Simulation summary

We ran r2SCAN on the (110) surface of BN (F-43m) (9.0 Å film) and found that its ionisation energy is 6.92 eV. When Al8Te3Se3S2 (Pm) is calculated with r2SCAN+D3(BJ), the hole effective mass mh* harmonically averaged over directions is 0.339 mₑ. We ran HSE06+D3(BJ) on a sheet of Bi4SeTe5 and found that its computed largest gap near EF is 1.313 eV and its computed gap between the highest occupied and lowest unoccupied levels is 1.313 eV. When a neutral selenium vacancy (VSe) (next to 3 Nb) in NbMoS2Se2 (P3m1) (pure-element reservoirs, 24-atom supercell) is calculated with PBE+D3(BJ), the formation energy E_f is 2.30 eV. When the (11-20) face of Al2PSb (P3m1) (8.2 Å thick) is calculated with WC, the ionisation energy is 5.00 eV. When the (010) face of Zn2SiO4 (Pbam) (14.0 Å thick) is calculated with LDA, the ionisation energy is 5.77 eV. When 2H-TaS2 is calculated with LDA, the density of states within about 0.2 eV of the Fermi energy is 0.735 states/eV per atom. We ran PW91 on the (11-20) surface of TiAs (P63/mmc) (5.5 Å film) and found that its density of states within about 0.2 eV of the Fermi energy is 0.672 states/eV per atom. We ran PBE on HfNbTi2O8 (Cmm2) (remark: doubtful) and found that its density of states within about 0.4 eV of the Fermi energy is 0.331 states/eV per atom and its electron spin polarization in an energy window around EF is 49.06 %. We ran PBE on TaNb3P4 (C2) and found that its S-wave velocity of the polycrystalline material is 3.921 km/s and its elastic Debye temperature θD is 514.6 K. When the (010) face of HfZrO4 (Pc) (15.7 Å thick) is calculated with MACE-MPA-0 (machine-learned potential), the γ_surf is 0.98 J/m2. When the (100) surface of TiMo (Cmmm) (7.9 Å film) is calculated with PBE+rVV10L (remark: doubtful: it includes the strain energy of another functional's geometry), the γ_surf is 2.70 J/m2.